* gas-phase reaction GeH3(SiMe3) → GeH3 + SiMe3: a collision-limit estimate on PBE0-D3(BJ) (remark: not checked against measurements) log10 of an upper bound on the high-pressure rate constant in s⁻¹ (200 °C) -15.4, log10 of an upper bound on the high-pressure rate constant in s⁻¹ (300 °C) -9.6, log10 of an upper bound on the high-pressure rate constant in s⁻¹ (400 °C) -5.4
* the gas-phase reaction SiMe3(tBu) → SiMe3 + tBu: a collision-limit estimate on CCSD(T)//PBE0-D3(BJ) (remark: not checked against measurements) log10 of an upper bound on the high-pressure rate constant in s⁻¹ (200 °C) -17.9, log10 of an upper bound on the high-pressure rate constant in s⁻¹ (300 °C) -11.2, log10 of an upper bound on the high-pressure rate constant in s⁻¹ (400 °C) -6.5
* the gas-phase reaction TeI2 → TeI + I: a collision-limit estimate on ωB97M-V//PBE0-D3(BJ) (remark: not checked against measurements; spin-orbit coupling is treated only roughly) log10 of an upper bound on the high-pressure rate constant in s⁻¹ (200 °C) 0.9, log10 of an upper bound on the high-pressure rate constant in s⁻¹ (300 °C) 3.5, log10 of an upper bound on the high-pressure rate constant in s⁻¹ (400 °C) 5.3
* the gas-phase reaction PbMe4 → PbMe3 + Me: a collision-limit estimate on r2SCAN-D4//PBE0-D3(BJ) (remark: not checked against measurements) log10 of an upper bound on the high-pressure rate constant in s⁻¹ (200 °C) -4.2, log10 of an upper bound on the high-pressure rate constant in s⁻¹ (300 °C) -0.2, log10 of an upper bound on the high-pressure rate constant in s⁻¹ (400 °C) 2.6
* gas-phase reaction SbMe2Ph → SbMe2 + Ph: a collision-limit estimate on ωB97M(2)//PBE0-D3(BJ) (remark: not checked against measurements) log10 of an upper bound on the high-pressure rate constant in s⁻¹ (200 °C) -14.0, log10 of an upper bound on the high-pressure rate constant in s⁻¹ (300 °C) -8.3, log10 of an upper bound on the high-pressure rate constant in s⁻¹ (400 °C) -4.2
* gas-phase reaction Zr(OtBu)4 → Zr(OtBu)3 + OtBu: a collision-limit estimate on PBE0-D3(BJ) (remark: not checked against measurements) log10 of an upper bound on the high-pressure rate constant in s⁻¹ (200 °C) -32.0, log10 of an upper bound on the high-pressure rate constant in s⁻¹ (300 °C) -22.9, log10 of an upper bound on the high-pressure rate constant in s⁻¹ (400 °C) -16.5
* gas-phase reaction Fe(CO)4(NCMe) → Fe(CO)4 + MeCN, NCMe: acetonitrile: a collision-limit estimate on PBE0-D3(BJ) (remark: not checked against measurements; a ground state's spin is unsure) log10 of an upper bound on the high-pressure rate constant in s⁻¹ (200 °C) 8.9, log10 of an upper bound on the high-pressure rate constant in s⁻¹ (300 °C) 10.7, log10 of an upper bound on the high-pressure rate constant in s⁻¹ (400 °C) 11.9
* gas-phase reaction OsO2 → OsO + O: a collision-limit estimate on PBE0-D3(BJ) (remark: not checked against measurements; spin-orbit coupling is treated only roughly; a ground state's spin is unsure) log10 of an upper bound on the high-pressure rate constant in s⁻¹ (200 °C) -50.1, log10 of an upper bound on the high-pressure rate constant in s⁻¹ (300 °C) -38.5, log10 of an upper bound on the high-pressure rate constant in s⁻¹ (400 °C) -30.4